First-principles data

compound & space group & case & method & result \\
\hline
Hf$_{3}$SSe$_{3}$Te$_{2}$ & Cm, no. 8 & two-dimensional crystal, layer count 1 & PBE+D3(BJ) & calculated band gap 0.00 eV \\
CuAl (11$\bar{2}$0) & R$\bar{3}$m, no. 166 & 4.1 Å thick film & PBEsol & work function 4.59 eV \\
PdNiSi$_{2}$ & Pmn2$_{1}$, no. 31 & zinc-on-silicon substitution (Zn$_{Si}$) (site 2 of 2), 1 of 16 replaced & PBE & lattice constant a 3.351 Å; lattice constant b 5.476 Å; lattice constant c 5.991 Å; mean distance from the doped site to its 8 nearest neighbours 2.586 Å; change in volume per atom 0.213 % \\
TaMn2Al & Fm-3m & (110) surface, 4.2 Å film & SevenNet-l3i5 (machine-learned potential) & surface energy 2.10 J/m² \\
SnGe2Si3N8 & C2 & Ga substituting for Si (site 2 of 2), 1 in 6 & PBE+D3(BJ) & net spin moment of the cell 1 μB; largest spin moment on one atom 0.194 μB \\
Zr$_{4}$CuHg (101) & P4/mmm, no. 123 & 12.4 Å thick film & PBE & mean distance to the nearest neighbour 2.956 Å; distance between the film's outermost nuclei 11.10 Å; shortest distance between two atoms 2.809 Å \\
TaNb$_{2}$WO$_{8}$ (010) & Cmm2, no. 35 & 10.5 Å thick film & PBE & density of states within about 0.2 eV of the Fermi level 0.395 states/eV per atom \\
LuTlSe$_{2}$ & R$\bar{3}$m, no. 166 & neutral oxygen in an interstitial position (O$_{i}$), 28-atom supercell & r2SCAN & calculated widest gap near the Fermi level 0.648 eV; calculated gap between filled and empty levels 0.648 eV \\
Pb$_{3}$SO$_{6}$ & P2$_{1}$/m, no. 11 & two-dimensional crystal, thickness of 2 layers & r2SCAN & ionization potential 6.74 eV \\
GaBAs2 & R3m & (11-20) surface, 14.9 Å film & PBE+D3(BJ) & calculated smallest direct gap 0.540 eV \\
In$_{2}$GaSe$_{2}$S & Cm, no. 8 & two-dimensional crystal, layer count 1 & PBEsol+D3 & calculated band gap 1.71 eV \\
rutile RuO$_{2}$ (001) & - & 6.2 Å thick film & PBEsol & mean distance to the nearest neighbour 1.855 Å; distance between the film's outermost nuclei 4.527 Å; shortest distance between two atoms 1.821 Å \\